Calculated properties

Fe₈Al(110) slab in #139
functional: r²SCAN
adsorption energy of H by r2SCAN: -0.76 eV
adsorption energy of CH3 by r2SCAN: 0.14 eV
adsorption energy of H less that of CH3 by r2SCAN: -0.90 eV

HfV2O6 in Pbcn
functional: HSEsol
volume: 9.9 Å³ per atom

Ti₂Au in #139
functional: r²SCAN
magnetic moment: 0.00 μB per atom

Sr3Cu4Ge4 in Immm
functional: r2SCAN+rVV10
formation energy: -0.45 eV per atom

cobalt antimony sulfide (CoSbS) in #198, (100) surface plane
functional: r2SCAN+rVV10
semilocal electron affinity: 4.44 eV
semilocal ionisation energy: 5.25 eV

LiTbCu₂P₂ in #164
functional: r²SCAN
remark: 4f moments left out
magnetic moment: 0.00 μB per atom

Ti₃VMo(112) slab in #11
functional: r²SCAN
surface energy: 2.16 J/m²

NdHf₂F₁₁ in #72
functional: r²SCAN
remark: 4f levels left out
theoretical band gap: 7.34 eV